the gas-phase ligand exchange MoO2Br2 + AlCl3 → MoO2BrCl + AlBrCl2; ωB97X-D3(BJ); Mo-Br distance (reacting bond in the first reactant): 2.38 Å; Mo-Br Mayer bond order (reacting bond in the first reactant): 1.03; Hirshfeld charge on the Mo in the first reactant: 0.83 e; Al-Cl distance (reacting bond in the second reactant): 2.07 Å; Al-Cl Mayer bond order (reacting bond in the second reactant): 1.27; Hirshfeld charge on the Al in the second reactant: 0.54 e